{"formula": "MgCdO2", "sg": "R-3m", "case": "+1% biaxial strain in the (0001) plane", "xc": "MS2", "strain energy per atom [meV/atom]": 1.750, "mean biaxial stress (tension positive) [GPa]": 2.763}
{"formula": "MgAl2Se4", "sg": "I-4", "xc": "hybrid DFT (HSE06)", "B_0 [GPa]": 37}